{"compound": "gallium antimonide-I", "system": "substitutional Mg impurity at the Ga site (Mg_Ga)", "method": "r2SCAN+rVV10 with HSE06 band edges", "remark": "this method missed its lab check", "highest stable charge [e]": 0.00, "lowest stable charge [e]": -1}
{"compound": "zincblende zinc telluride", "system": "substitutional F impurity at the Te site (F_Te)", "method": "r2SCAN+rVV10 with HSE06 band edges", "remark": "this method missed its lab check", "highest stable charge [e]": 1, "lowest stable charge [e]": -1}
{"compound": "zinc-blende GeSi", "space_group": "F-43m", "system": "Gd on Si's site", "method": "hybrid DFT (HSE06)", "remark": "not checked against measurements", "highest stable charge [e]": 1, "lowest stable charge [e]": -1}
{"compound": "B-niobium pentoxide", "system": "Mo at an interstitial site (Mo_i)", "method": "DD-RSH-CAM", "remark": "a lower state may be missing; a further charge may be stable; this method missed its lab check", "highest stable charge [e]": 6, "lowest stable charge [e]": 0.00}
{"compound": "zincblende silicon carbide", "system": "substitutional Ga impurity at the Si site (Ga_Si)", "method": "hybrid DFT (HSE06)", "remark": "a further charge may be stable; not checked against measurements", "highest stable charge [e]": 0.00, "lowest stable charge [e]": -1}
{"compound": "B4C", "space_group": "Cm", "system": "Ge on C's site, on the 2a site with 6 B neighbours at a mean 1.74 Å", "method": "DD-RSH-CAM", "remark": "a charge may not be stable", "highest stable charge [e]": 0.00, "lowest stable charge [e]": -2}
{"compound": "P on Se's site in free-standing monolayer InSe", "method": "dielectric-dependent range-separated hybrid r2SCAN", "highest stable charge [e]": 1, "lowest stable charge [e]": -1}
{"compound": "YAG (YAG)", "system": "Na at an interstitial site (Na_i)", "method": "hybrid DFT (HSE06)", "remark": "a lower state may be missing; the carriers may be the host's own; a further charge may be stable; this method missed its lab check", "highest stable charge [e]": 1, "lowest stable charge [e]": 0.00}
{"compound": "Dy2O3", "space_group": "Ia-3", "system": "interstitial Mo", "method": "DD-RSH-CAM", "remark": "a lower state may be missing; a further charge may be stable; this method missed its lab check", "highest stable charge [e]": 6, "lowest stable charge [e]": 0.00}
{"compound": "anatase titanium dioxide", "space_group": "I4_1/amd", "system": "substitutional Sc impurity at the Ti site (Sc_Ti)", "method": "DD-RSH-CAM", "remark": "this method missed its lab check", "highest stable charge [e]": 3, "lowest stable charge [e]": -1}
{"compound": "cristobalite-like germanium diselenide", "space_group": "I-42d", "system": "substitutional W impurity at the Ge site (W_Ge)", "method": "r2SCAN+rVV10 with HSE06 band edges", "remark": "a charge may not be stable; a further charge may be stable", "highest stable charge [e]": 2}
{"compound": "hexagonal boron nitride", "system": "Si at an interstitial site (Si_i)", "method": "r2SCAN+rVV10 with HSE06 band edges", "remark": "a lower state may be missing", "highest stable charge [e]": 2}
{"compound": "cubic boron arsenide", "space_group": "F-43m", "system": "substitutional S impurity at the As site (S_As)", "method": "hybrid DFT (HSE06)", "remark": "a further charge may be stable; this method missed its lab check", "highest stable charge [e]": 1, "lowest stable charge [e]": 0.00}
{"compound": "t-zirconia", "system": "substitutional Ca impurity at the Zr site (Ca_Zr)", "method": "r2SCAN with HSE06 band edges", "remark": "a further charge may be stable", "highest stable charge [e]": 0.00, "lowest stable charge [e]": -2}
{"compound": "zincblende zinc selenide", "space_group": "F-43m", "system": "substitutional As impurity at the Se site (As_Se)", "method": "DD-RSH-CAM", "remark": "a lower state may be missing; a further charge may be stable; this method missed its lab check", "highest stable charge [e]": 1, "lowest stable charge [e]": -1}
{"compound": "disilicon dinitride oxide (Si2ON2)", "space_group": "Cmc2_1", "system": "H at an interstitial site (H_i)", "method": "r2SCAN with HSE06 band edges", "remark": "a lower state may be missing", "highest stable charge [e]": 1, "lowest stable charge [e]": -1}
{"compound": "In4AsP3", "space_group": "P-43m", "system": "substitutional Si impurity at the P site (Si_P), an ordered alloy", "method": "r2SCAN+rVV10 with HSE06 band edges", "remark": "this method missed its lab check", "highest stable charge [e]": 0.00, "lowest stable charge [e]": -1}
{"compound": "3R-MoS2", "space_group": "R3m", "system": "Sb on S's site, on the 3a site with 3 Mo neighbours at a mean 2.40 Å", "method": "hybrid DFT (HSE06)", "remark": "not checked against measurements", "highest stable charge [e]": 0.00, "lowest stable charge [e]": -1}
{"compound": "beta-silicon nitride", "system": "substitutional Al impurity at the Si site (Al_Si)", "method": "hybrid DFT (HSE06)", "remark": "not checked against measurements", "highest stable charge [e]": 0.00, "lowest stable charge [e]": -1}
{"compound": "zincblende aluminum arsenide", "system": "K at an interstitial site (K_i)", "method": "DD-RSH-CAM", "remark": "a lower state may be missing; this method missed its lab check", "highest stable charge [e]": 1, "lowest stable charge [e]": 0.00}
{"compound": "rutile germanium dioxide", "system": "substitutional In impurity at the Ge site (In_Ge)", "method": "r2SCAN with HSE06 band edges", "remark": "a further charge may be stable; this method missed its lab check", "highest stable charge [e]": 0.00, "lowest stable charge [e]": -1}
{"compound": "hexagonal gallium nitride", "system": "substitutional Ca impurity at the Ga site (Ca_Ga)", "method": "hybrid DFT (HSE06)", "remark": "a charge may not be stable; a lower state may be missing; a further charge may be stable; not checked against measurements", "highest stable charge [e]": 1, "lowest stable charge [e]": -1}
{"compound": "GaAl7N8", "space_group": "Cm", "system": "C on Ga's site, an ordered alloy", "method": "r2SCAN with HSE06 band edges", "remark": "this method missed its lab check", "highest stable charge [e]": 1, "lowest stable charge [e]": -1}
{"compound": "greenockite (cadmium sulfide)", "system": "substitutional Zr impurity at the Cd site (Zr_Cd)", "method": "DD-RSH-CAM", "remark": "a further charge may be stable", "highest stable charge [e]": 2, "lowest stable charge [e]": 0.00}
{"compound": "hafnium oxide (HfO2)", "space_group": "Pca2_1", "system": "F at an interstitial site (F_i)", "method": "r2SCAN with HSE06 band edges", "remark": "a lower state may be missing", "highest stable charge [e]": 1, "lowest stable charge [e]": -1}
{"compound": "zincblende gallium arsenide", "system": "W at an interstitial site (W_i)", "method": "r2SCAN with HSE06 band edges", "remark": "a lower state may be missing", "highest stable charge [e]": 2, "lowest stable charge [e]": 0.00}
{"compound": "rhombohedral lithium niobate", "space_group": "R3c", "system": "W at an interstitial site (W_i)", "method": "DD-RSH-CAM", "remark": "a lower state may be missing; a further charge may be stable; the guest may have taken a host atom's site; this method missed its lab check", "highest stable charge [e]": 6}
{"compound": "2H-molybdenum diselenide", "system": "substitutional C impurity at the Se site (C_Se)", "method": "r2SCAN+rVV10 with HSE06 band edges", "remark": "a further charge may be stable", "highest stable charge [e]": 0.00, "lowest stable charge [e]": -1}
{"compound": "alpha-alumina", "system": "substitutional Ge impurity at the Al site (Ge_Al)", "method": "DD-RSH-CAM", "remark": "a further charge may be stable; this method missed its lab check", "highest stable charge [e]": 1, "lowest stable charge [e]": -3}
{"compound": "In3AlAs4", "space_group": "P-43m", "system": "Cr at an interstitial site (Cr_i), an ordered alloy", "method": "r2SCAN+rVV10 with HSE06 band edges", "remark": "a lower state may be missing; a charge may not be stable; a further charge may be stable", "highest stable charge [e]": 2}
{"compound": "cadmoselite (cadmium selenide)", "system": "substitutional Ga impurity at the Cd site (Ga_Cd)", "method": "hybrid DFT (HSE06)", "remark": "this method missed its lab check", "highest stable charge [e]": 1, "lowest stable charge [e]": 0.00}
{"compound": "YAl3N4", "space_group": "Cm", "system": "Mg at an interstitial site (Mg_i), an ordered alloy", "method": "r2SCAN with HSE06 band edges", "remark": "a lower state may be missing; a further charge may be stable", "highest stable charge [e]": 2, "lowest stable charge [e]": 0.00}